Calculated properties

When a Ga atom (bonded to 5 O at 1.85 to 2.03 Å; 3.6 Å from the defect's centre; 2.3 Å into the amorphous InGaZnO4 from the interface) at Sn on Ga's site with added H (charge +2; 1.1 Å into the amorphous InGaZnO4 from the interface) in a stack of non-crystalline Al2O3 layer over a non-crystalline InGaZnO4 underlayer is calculated with HSE06 hybrid DFT (remark: one small model of the interface; includes a wider rearrangement of the stack), the ground-state IAO charge of Ga is 0.99 e.